DFT results

We ran r2SCAN meta-GGA on Ge20Si11Sn (001) (space group I-42m) and found that its ionization potential is 5.0 eV.

When alpha-N2O4 is calculated with derived from HSE06, and from the study of self-trapping (r2SCAN+rVV10, with the carrier's self-interaction removed), with any spin-orbit correction, the calculated bandgap with any SOC correction, minus the depth of the hole polaron level is 2.61 eV.